First-principles data

Formula	Space group	Case	Theory	Remark	Result	experimental value
zinc-blende niobium nitride (110) surface	-	d_slab = 6.7 Å	r2SCAN meta-GGA	-	work function 4.10 eV	NbN (phase not stated): work function 3.92 eV
Al2NP	R3m	neutral phosphorus-on-aluminum antisite defect (PAl) (4-fold site), calculated in a cell of 28 atoms	r2SCAN0	doubtful	net spin moment of the cell 0.251 μB; largest spin moment on one atom 0.013 μB	-
Nb2CrMnP2 (100) surface	Pmn21	d_slab = 5.3 Å	GGA-PBEsol	-	density of states within about 0.2 eV of the Fermi level 0.863 states/eV per atom; spin polarisation near the Fermi level -3.05 %; largest spin moment on one atom 2.698 μB	-
Ge3Sb2S3Te3	Cm	-	PET-MAD-S 1.6 (machine-learned potential)	-	volume 28.6 Å³/atom	-
ordered Hf0.5Zr0.5TaSe4	-	isolated sheet	GGA-PBE	-	formation energy -1.05 eV/atom	-
RhAl5	Amm2	neutral rhodium-on-aluminum antisite defect (RhAl) (site 3 of 5), rhodium-rich, 36 atoms/cell	PET-OMAD-S (machine-learned potential)	-	formation energy -2.38 eV	-
AgInSn	P3m1	-	GGA-PBE	-	volume 24.0 Å³/atom	-
Ta6HgSn	Pm-3	-	SevenNet-l3i5 (machine-learned potential)	-	formation energy 0.07 eV/atom	-
ordered Mg0.8Zn0.2O	C2/m	-	HSE06@PBE	-	theoretical widest gap near the Fermi level 5.410 eV; theoretical gap between filled and empty levels 5.410 eV	-
D019 yttrium trialuminide (0001) surface	P63/mmc	d_slab = 9.1 Å	r2SCAN meta-GGA	-	work function 3.87 eV	-
gamma-aluminum hydride (010) surface	-	d_slab = 3.7 Å	r2SCAN meta-GGA	doubtful: it includes the strain energy of another functional's geometry	surface energy 0.52 J/m2	-
1T-tin disulfide	-	gallium substituting for tin (GaSn), on 1 of 9 sublattice sites	GGA-PBE	doubtful: it includes the strain energy of another functional's geometry	substitution energy 0.54 eV	-